With r2SCAN, we obtain for tetragonal InSc3Zn2 (No. 123) a lattice constant a of 3.334 Å, a lattice constant c of 10.65 Å, a density of 5.339 g/cm³, a mean distance to the nearest neighbour of 2.912 Å and a shortest distance between two atoms of 2.851 Å.
With mBEEF, we obtain for RuCrO4 (Cmmm) (remark: doubtful) a net magnetic moment of 0.04 μB per atom.
With rSCAN, we obtain for As(Si) in trigonal Ag3GeSi2Y3 (No. 157) (1 in 6) (remark: doubtful: it includes the strain energy of another functional's geometry) a substitution energy of -0.93 eV.
With LDA, we obtain for rhombohedral CoCu2Pt2 (10-11) (No. 166) (9.2 Å film) a density of states within about 0.2 eV of the Fermi level of 0.866 states/eV per atom, a spin polarisation near the Fermi level of -49.85 % and a largest spin moment on one atom of 1.901 μB.